First-principles data

Q: What does DFT (LDA) give for Pt4Ag3 (space group I4/mmm)?
A: The calculated E_g is 0.00 eV.

Task: estimate the DFT-HSE06 result for Cd4S3Se (space group Pm).
Answer: calculated E_g 1.92 eV

Task: estimate the HSE06+D3(BJ) result for C16H24B2P2 (space group P-1) (P = 1 GPa).
Answer: calculated E_g 4.88 eV

When Co2B (I4/mcm) at ambient pressure is measured, the band gap is 0 eV (a metal, no gap).
Q: What does DFT-HSE06 give for Co2B (space group I4/mcm) (at 7.5 GPa)?
A: The calculated E_g is 0.00 eV.

Task: estimate the DFT-HSE06 result for InBiSe2 (space group R3m) ([1-100] axis strained by +1.5%, remaining dimensions unchanged).
Answer: calculated E_g 0.66 eV

Task: estimate the DFT-PBEsol result for P3Cl14Br (space group I4/m) ([110] axis strained by -3%, remaining dimensions unchanged).
Answer: calculated E_g 1.94 eV

Q: What does HSE06@PBE give for CaC2 (space group P-1) (P-1 configuration 1 prior to optimization)?
A: The calculated E_g is 2.71 eV.

Task: estimate the GW (G0W0@r2SCAN) result for MnS6F2 (space group C2/m) (AFM, alternating (010) planes).
Answer: calculated E_g 3.11 eV